Calculated properties

Within HSE, the Oᵢ-La_Al complex in corundum (aluminum oxide) (charge -1, spin 1/2, about C1 symmetry, nucleus: Al with 6 O at 1.82 to 2.18 Å, 1.85 Å from the atom with the most spin) (remark: this charge is never the stable one; the isotropic part lacks core polarization) is found to have a ²⁷Al isotropic hyperfine coupling constant of -12.0 MHz and a ²⁷Al anisotropic hyperfine constant b (A∥ = a + 2b) of 0.82 MHz.